According to r²SCAN+U, CrVO4-type TiPO₄ (Cmcm) has a hole effective mass along [001] of 5.5 m_0, an effective hole mass parallel to a of 9.0 m_0 and a hole effective mass along b of 47 m_0.
At the DFT (r2SCAN) level, Pd₈MgTe₂ (C2/m) shows a real part of the dielectric constant at a wavelength of 633 nm of -4.1 and an optical dielectric constant (imaginary part, 633 nm) of 21.